[r²SCAN] wurtzite-type AlN with scandium substituted on 33.3% of the cation sites, (0001) film under +1% biaxial strain, one quasirandom Al₃₂Sc₁₆N₄₈ supercell, lowest of the unconstrained polarization-reversal paths found, 48 f.u. reversed (remark: not checked against measurements): polarisation switching barrier = 53.8 meV per formula unit
[r²SCAN] bcc elemental tantalum, diffusion of the Mo_{Ta}-V_{Ta} complex, path: the lowest for long-range travel (remark: the same calculation in PBEsol missed its lab check): migration volume (positive if pressure raises the barrier) = 0.9 Å3, dE_m/dε for in-plane biaxial strain, (110) plane (ε > 0 in tension, min. over orientations) = -18 meV/%, maximum ∂Em/∂ε_biax over orientations, (110) plane, tensile strain positive = -4 meV/%, slope of the hopping barrier versus tensile strain for uniaxial loading along [100] = -3 meV/%
[RPBE//r2SCAN+rVV10] HfF₄ bulk phase (C2/c), etch reaction HfF4(s) + 2 CH4(g) → HfF2(CH3)2(g) + 2 HF(g) (remark: only r2SCAN+rVV10 has a lab check's verdict): overall ΔE per removed atom = 5.03 eV
[RPA+rSE@PBEsol//r2SCAN+rVV10] SiH₄ on fluorinated anatase-phase TiO₂(101) with terminal and bridging F densities of 5.2 and 5.2 nm⁻², coverage 0.86 × 10¹⁴ cm⁻², molecular state (remark: not checked against measurements): energy of adsorption, negative when adsorption is favorable = -0.20 eV
[r²SCAN] Pca2_1 HfO₂:(Gd,Sc) with 3.12% Gd and 3.12% Sc on the cation sublattice and 1.56% charge-compensating V_O on the O sublattice, σ = 0, Hf₃₀GdScO₆₃ SQS (one configuration), monodomain, direction 1 = longest axis, direction 3 = +P defined from the fluorite structure (remark: not checked against measurements): stiffness matrix element C44 = 90 GPa, stiffness matrix element C55 = 83 GPa, stiffness matrix element C66 = 122 GPa
[LAK on r2SCAN geometries] indium gallium oxide (amorphous, 2 In per 1 Ga), O atom (bonded to 2 In and 1 Ga; 3.33 Å from the defect) (the lower in coupling of 2 such) at an O vacancy holding two H (charge +2; as one H on metal and a hydroxyl; the missing O was bonded to 3 In and 1 Ga; nearest metals In at 2.1 Å, Ga at 2.1 Å, In at 2.4 Å, In at 2.6 Å and In at 3.3 Å) (remark: such values missed their lab check; a learned potential made the glass): nuclear quadrupole coupling constant C_Q of ¹⁷O = 2.72 MHz
[rev-vdW-DF2] CH₃OH* dissociation into CH₂OH* and H* on the Si-terminated C49-TiSi₂(021) surface (a < c < b) (remark: this method missed its lab check): activation barrier relative to the adsorbed reactant = 1.24 eV, ETS − E(gas-phase reactant) = 0.74 eV
[RPBE//r2SCAN+rVV10] Si(100)-(2×1) surface with every surface dimer terminated by one H per atom, etch step H(g) → H (on its neighbour Ge), with the surface's Si-Ge parted (the first reaction of H• near the Si-Ge back bond of (*Ge)2(*GeH)SiH; Ge in place of three of the site's Si neighbours), surface unit cell of 1.18 nm² (remark: not checked against measurements): reaction energy referenced to the separated reactants = -0.75 eV